formula	symmetry	theory	remark	relative total energy (Pnma phase taken as zero) [meV/atom]
AgTlTe	P4/nmm	DFT (LDA)	doubtful: it includes the strain energy of another functional's geometry	20.82